Calculated properties

crystal	symmetry	functional	result
Zr4PS5	C2/m	r2SCAN meta-GGA	bare intraband plasma frequency ħω_p 3.28 eV; unscreened plasma energy (minimum over polarisation directions) 1.88 eV; lowest plasmon frequency 19.58 eV; solar energy absorption of an opaque layer 60 %; visible light transmittance of a 10 nm film 44 %; hyperbolic bandwidth 0.44 eV
La7Zn3	C2/m	r2SCAN meta-GGA	lanthanum 5d density of states at the Fermi energy per eV per lanthanum atom 1.04; lanthanum 4f density of states at the Fermi energy per eV per lanthanum atom 0.12; zinc 3d density of states at the Fermi energy per eV per zinc atom 0.017
Ba8Sr2Ga	C2/m	r2SCAN meta-GGA	maximum spin moment within an atomic sphere 0.23 Bohr magnetons
SmAuAs2	Pnma	r2SCAN meta-GGA	plasma frequency 2.36 eV; r.m.s. Fermi speed 6.47 ×10⁵ m/s; ρλ 60.7 ×10⁻¹⁶ Ω m²; minimum plasma energy ħω_p 1.09 eV; highest plasma frequency ωp in any direction 3.30 eV; figure of merit ρλ along the optimal transport axis 33.2 ×10⁻¹⁶ Ω m²